First-principles data

formula	symmetry	system	functional	remark	V/N [A^3/atom]
orthorhombic Al2Ga2SbAs3	Pmm2, no. 25	biaxially strained by +0.75% in the (001) plane	r2SCAN-L	-	24.6
IBr	P21/c	at 2 GPa	HSE06+D3(BJ)	doubtful: it relaxed to a cell whose proportions differ from the given one's by over 8%	31.8
monoclinic Zn2La2CuAgP4	Cm, no. 8	-	PBEsol	-	19.4
orthorhombic AlBNP	Pmm2, no. 25	-	LDA	-	10.9
Nb3Ta4Mo	P4/mmm	-	r2SCAN+SOC	-	17.7
cubic W3Ru	Pm-3n, no. 223	-	LDA	-	14.9
tetragonal Al2BAs3	I-4m2, no. 119	biaxially strained by -1.5% in the (001) plane	PBEsol	-	19.3
orthorhombic MgSiPAs	I212121, no. 24	-	PET-MAD-S 1.6 (machine-learned potential)	-	22.2
tetragonal HfNb3	P4/mmm, no. 123	-	r²SCAN	-	18.9
NbVMo2	P4/mmm	-	OFR2	-	15.3
NbIrCo	P63/mmc	at 4 GPa	HSE06	-	13.4
orthorhombic Cs2Li4Br3Cl3	I222, no. 23	-	PBEsol	-	26.7
monoclinic Pd3Pt3Ag2	P2/m, no. 10	-	PET-OMAD-S (machine-learned potential)	-	15.1
tetragonal Hg4SeTe3	I-42m, no. 121	-	HISS+SOC	-	32.8
NbW2C2	R-3m	-	PET-OMAD-S (machine-learned potential)	-	11.8
Pd4SnBi	F-43m	-	WC	-	18.2